First-principles data

According to transition-state theory on optB88-vdW//r2SCAN+rVV10, the reaction HfI4 → HfI3* + I* at a full inhibitor layer of bis(dimethylamino)dimethylsilane (bound by SiMe2(NMe2)2 → SiC4H12N* + C2H6N*; 1.3 per nm²), less one molecule per cell, on W (110), bare (surface cell area 1.48 nm², p = 10 Pa) (remark: not checked against measurements; the product can fall back, so it assumes a further step that takes 1 s; with estimated vibrations) has a common logarithm of the net per-site reaction rate in s⁻¹ at 150 °C, competition from other reactions ignored of 3.9, a common logarithm of the net per-site reaction rate in s⁻¹ at 250 °C, competition from other reactions ignored of 3.7 and a common logarithm of the net per-site reaction rate in s⁻¹ at 350 °C, competition from other reactions ignored of 3.4.

At the transition-state theory on ωB97M-V//r2SCAN+rVV10 level, the reaction O-H* + HfCl4 → O-HfCl3* + HCl at a full inhibitor layer of acetic acid (bound by AcOH + OH* → C2H3O2* + H2O; 3.4 per nm²), less one molecule per cell, on amorphous SiO2 with 4.1 OH per nm² (1.45 nm² cell, gas at 10 Pa) (remark: not checked against measurements; one patch of a glass that a learned potential made; the slab has a lower form; with estimated vibrations) shows a common logarithm of the net per-site reaction rate in s⁻¹ at 150 °C, competition from other reactions ignored of 3.2, a common logarithm of the net per-site reaction rate in s⁻¹ at 250 °C, competition from other reactions ignored of 3.9 and a common logarithm of the net per-site reaction rate in s⁻¹ at 350 °C, competition from other reactions ignored of 3.5.

According to transition-state theory on r2SCAN+rVV10, the reaction [C2H4S2]H* + HfCl4 → [C2H4S2]HfCl3* + HCl at a full inhibitor layer of 1,2-ethanedithiol (bound by ethanedithiol + NH2* → C2H5S2* + NH3; 3.4 per nm²) on amorphous Si3N4 with 4.3 NH2 and 4.3 NH per nm² (1.16 nm² cell, gas at 10 Pa) (remark: not checked against measurements; its edge-sharing tetrahedra may be unusually reactive; one patch of a glass that a learned potential made; the reference layer relaxed to a lower form; the slab has a lower form; with estimated vibrations) has a common logarithm of the net per-site reaction rate in s⁻¹ at 150 °C, competition from other reactions ignored of -0.4, a common logarithm of the net per-site reaction rate in s⁻¹ at 250 °C, competition from other reactions ignored of 0.2 and a common logarithm of the net per-site reaction rate in s⁻¹ at 350 °C, competition from other reactions ignored of 0.1.

According to transition-state theory on optB88-vdW//r2SCAN+rVV10, the reaction Hf(NO3)4 → Hf(NO3)3* + NO3* on amorphous Al₂O₃ with 7.2 OH per 100 Å² of surface (surface cell area 1.11 nm², p = 10 Pa) (remark: r2SCAN+rVV10 missed its lab check on sticking probabilities; a lower path may exist; includes a surface proton's move; one patch of a glass that a learned potential made; other bonds change too; the product can fall back, so it assumes a further step that takes 1 s; the slab has a lower form; with estimated vibrations) has a common logarithm of the net per-site reaction rate in s⁻¹ at 150 °C, competition from other reactions ignored of -8.0, a common logarithm of the net per-site reaction rate in s⁻¹ at 250 °C, competition from other reactions ignored of -5.7, a common logarithm of the net per-site reaction rate in s⁻¹ at 350 °C, competition from other reactions ignored of -4.8 and a common logarithm of the net per-site reaction rate in s⁻¹ at 450 °C, competition from other reactions ignored of -5.0.

At the transition-state theory on rev-vdW-DF2//r2SCAN+rVV10 level, the reaction [C6H17N2Si]* + Ru(C6H6)(chd) → [C6H17N2Si]Ru(C6H6)* + chd (Ru(C6H6)(chd) = (benzene)(1,3-cyclohexadiene)ruthenium) at a full inhibitor layer of bis(dimethylamino)dimethylsilane (bound by SiMe2(NMe2)2 → SiC6H17N2* + ½ H2; 1.9 per nm²) on Ru (0001), bare (surface cell area 1.57 nm², p = 10 Pa) (remark: not checked against measurements; from a constrained structure, not a true saddle; the true top may be higher; with estimated vibrations) shows a common logarithm of the net per-site reaction rate in s⁻¹ at 150 °C, competition from other reactions ignored of -27.9, a common logarithm of the net per-site reaction rate in s⁻¹ at 250 °C, competition from other reactions ignored of -22.8 and a common logarithm of the net per-site reaction rate in s⁻¹ at 350 °C, competition from other reactions ignored of -19.3.

At the transition-state theory on optB88-vdW//r2SCAN+rVV10 level, the reaction O-H* + Hf(NMe2)4 → O-Hf(NMe2)3* + HNMe2 (Hf(NMe2)4 = tetrakis(dimethylamido)hafnium) at a full inhibitor layer of butanethiol (bound by BuSH + OH* → C4H9S* + H2O; 3.3 per nm²), less one molecule per cell, on amorphous HfO₂ with 6.7 OH per 100 Å² of surface (surface cell area 1.19 nm², p = 10 Pa) (remark: not checked against measurements; an unconfirmed saddle; one patch of a glass that a learned potential made; the separated products may be too high; with estimated vibrations) shows a common logarithm of the net per-site reaction rate in s⁻¹ at 150 °C, competition from other reactions ignored of 4.1, a common logarithm of the net per-site reaction rate in s⁻¹ at 250 °C, competition from other reactions ignored of 4.1 and a common logarithm of the net per-site reaction rate in s⁻¹ at 350 °C, competition from other reactions ignored of 3.6.

At the transition-state theory on r2SCAN+rVV10 level, the reaction [C4H7O]* + Mo(NtBu)2(NMe2)2 → NMe2* + [C4H7O]Mo(NtBu)2(NMe2)* (Mo(NtBu)2(NMe2)2 = bis(tert-butylimido)bis(dimethylamido)molybdenum) at a full inhibitor layer of butanal (bound by butanal → C4H7O* + ½ H2; 5.9 per nm²) on bare Mo(110) (1.54 nm² cell, gas at 10 Pa) (remark: not checked against measurements; a structure isn't fully relaxed; from a constrained structure, not a true saddle; the final products' energy is unknown; with estimated vibrations) shows a common logarithm of the net per-site reaction rate in s⁻¹ at 150 °C, competition from other reactions ignored of -71.2, a common logarithm of the net per-site reaction rate in s⁻¹ at 250 °C, competition from other reactions ignored of -58.8 and a common logarithm of the net per-site reaction rate in s⁻¹ at 350 °C, competition from other reactions ignored of -50.4.

According to transition-state theory on r2SCAN+rVV10, the reaction Hf(NMe2)4 → Hf(NMe2)3* + NMe2* (Hf(NMe2)4 = tetrakis(dimethylamido)hafnium) at a full inhibitor layer of methanethiol (bound by MeSH → CH3S* + ½ H2; 6.1 per nm²), less one molecule per cell, on Cu (111), bare (surface cell area 1.48 nm², p = 10 Pa) (remark: not checked against measurements; the inhibitors move aside, over an unknown barrier; the product can fall back, so it assumes a further step that takes 1 s; with estimated vibrations) has a common logarithm of the net per-site reaction rate in s⁻¹ at 150 °C, competition from other reactions ignored of -15.6, a common logarithm of the net per-site reaction rate in s⁻¹ at 250 °C, competition from other reactions ignored of -16.2 and a common logarithm of the net per-site reaction rate in s⁻¹ at 350 °C, competition from other reactions ignored of -16.5.

At the transition-state theory on rev-vdW-DF2//r2SCAN+rVV10 level, the reaction MoCl5 → MoCl4* + Cl* at a full inhibitor layer of pivalic acid (bound by tBuCOOH → C5H9O2* + ½ H2; 3.9 per nm²), less one molecule per cell, on clean TiN(100) surface (surface cell area 1.78 nm², p = 10 Pa) (remark: not checked against measurements; a product has no bond to the surface, and might desorb; each molecule is taken to wait as the bound ion; the adsorbed precursor is ionized, so this holds only at about one per cell; the product can fall back, so it assumes a further step that takes 1 s; with estimated vibrations) shows a common logarithm of the net per-site reaction rate in s⁻¹ at 250 °C, competition from other reactions ignored of -0.3, a common logarithm of the net per-site reaction rate in s⁻¹ at 400 °C, competition from other reactions ignored of -3.6 and a common logarithm of the net per-site reaction rate in s⁻¹ at 550 °C, competition from other reactions ignored of -5.6.

According to transition-state theory on optB88-vdW//r2SCAN+rVV10, the reaction O-[C4H12NSi]* + Zr(NMe2)4 → O-Zr(NMe2)3* + [C4H12NSi]NMe2* (Zr(NMe2)4 = tetrakis(dimethylamido)zirconium) at a full inhibitor layer of bis(dimethylamino)dimethylsilane (bound by SiMe2(NMe2)2 + H* → SiC4H12N* + C2H7N; 2.3 per nm²), less one molecule per cell, on hydroxylated monoclinic ZrO2(-111), with 4.5 bridging OH per nm² (1.33 nm² cell, gas at 10 Pa) (remark: not checked against measurements; an unconfirmed saddle; other bonds change too; the product can fall back, so it assumes a further step that takes 1 s; with estimated vibrations) has a common logarithm of the net per-site reaction rate in s⁻¹ at 150 °C, competition from other reactions ignored of -33.4, a common logarithm of the net per-site reaction rate in s⁻¹ at 250 °C, competition from other reactions ignored of -26.7 and a common logarithm of the net per-site reaction rate in s⁻¹ at 350 °C, competition from other reactions ignored of -24.0.